BiIrRbO6 (P312, #149) / SCAN / magnetic moment: 0.00 μB/atom
FeMn3Hf2 (R-3m, #166), +2.25% (10-10) biaxial strain / BEEF-vdW / magnetic moment: 0.58 μB/atom
MnB4 (manganese tetraboride) (Pnnm, #58), +1.5% strain along [001], no Poisson relaxation / GGA-PBEsol / magnetic moment: 0.11 μB/atom
Mn2Rh3P (P-3m1) / vdW-DF-C09 / magnetic moment: 1.55 μB/atom